DFT results

We ran r2SCAN on a (010)-oriented triclinic Mg<sub>8</sub>Hg<sub>3</sub>RhS<sub>12</sub> surface [P1] and found that its surface formation energy is 0.66 J/m2.
When a (02-21)-oriented rhombohedral Lu<sub>2</sub>MgNi<sub>9</sub> surface [R3m] is calculated with r2SCAN, the surface formation energy is 2.03 J/m2.
When a (101)-oriented tetragonal Ba<sub>24</sub>GeSi<sub>7</sub>O<sub>40</sub> surface [I-4m2] is calculated with r2SCAN, the surface formation energy is 0.99 J/m2.
We ran r2SCAN+rVV10 on a (100)-oriented monoclinic BiGa<sub>7</sub>Se<sub>20</sub> surface [Cm] and found that its surface formation energy is 0.17 J/m2.
We ran r2SCAN on a (100)-oriented triclinic Ag<sub>2</sub>CdGeTe<sub>3</sub>Se surface [P1] and found that its surface formation energy is 0.27 J/m2.
We ran r2SCAN on the (11-1) surface of AgMg2InS4 [Cm] and found that its surface formation energy is 0.51 J/m2.
We ran r2SCAN on a (311)-oriented orthorhombic MoRh<sub>2</sub> surface [Cmcm] and found that its surface formation energy is 2.69 J/m2.
We ran r2SCAN on a (301)-oriented tetragonal TaPd<sub>8</sub> surface [I4/mmm] and found that its surface formation energy is 1.70 J/m2.
We ran r2SCAN on a (101)-oriented orthorhombic ScO surface [Pmmn] and found that its surface formation energy is 0.94 J/m2.
When a (10-14)-oriented hexagonal Zr<sub>2</sub>NiAs<sub>2</sub> surface [P6<sub>3</sub>/mmc] (NM calculation) is calculated with r2SCAN+rVV10, the surface formation energy is 1.63 J/m2.
We ran r2SCAN on the (100) surface of CaB12 [Fm-3m] and found that its surface formation energy is 2.41 J/m2.
We ran r2SCAN on the (001) surface of HoAlO3 [Pnma] and found that its surface formation energy is 1.89 J/m2.
When a (210)-oriented cubic AgCdSb surface [F-43m] is calculated with r2SCAN, the surface formation energy is 0.55 J/m2.
We ran r2SCAN on a (211)-oriented cubic Nb<sub>6</sub>AlSn surface [Pm-3] and found that its surface formation energy is 2.03 J/m2.
When a (110)-oriented cubic VMn surface [Pm-3m] is calculated with r2SCAN, the surface formation energy is 2.24 J/m2.
We ran r2SCAN on the (103) surface of NiRh3Zn4 [P4/mmm] (no spin) and found that its surface formation energy is 1.99 J/m2.